Computed values

elemental bismuth [I4/mmm, no. 139] by r2SCAN+rVV10 => distance between nearest bismuth atoms 3.05 Å
Ba2YAlSe5 [P-1, no. 2], lanthanum-for-barium substitution, site 2i at 0.13 0.48 0.29 by DFT-HSE06 => (+1/0) donor level above the valence band 2.48 eV, (+1/0) donor level below the conduction band 0.05 eV
AlB2-type hafnium diboride, (0001) face, 2 B termination above Hf by DFT-r2SCAN => electron work function 6.17 eV; vs experiment: HfB2 (P6/mmm): work function = 3.6 eV (298 K)
Sc4Te5Se [C2/m], (20-1) surface, ending in half a plane of Te over 2 Sc by r2SCAN+rVV10 => isotropic surface stress f (tensile positive) -0.1 N/m
RbW3Cl9 [P-3, no. 147], (0001) face, Rb termination above 6 Cl, from the bulk band edges by r2SCAN+U => ionisation energy 6.41 eV
ordered Cd0.5Zn0.5Te [P-4m2, no. 115], vanadium-for-zinc substitution by r2SCAN+rVV10 with HSE06 band edges => (+1/0) donor level above the valence band 0.75 eV, (+1/0) donor level below the conduction band 1.07 eV
Heusler MgNi2In [Fm-3m, no. 225], (1 1 0) face, MgNi2In termination above MgNi2In by DFT-r2SCAN => isotropic surface stress f (tensile positive) 2.2 N/m
B1 potassium hydride, lithium at an interstitial site by DD-RSH-CAM => (+1/0) donor level above the valence band 6.32 eV, (+1/0) donor level below the conduction band 0.14 eV